With r2SCAN+rVV10, we obtain for Cs6SrCl8 (R-3) a ΔH_f of -2.4 eV per atom.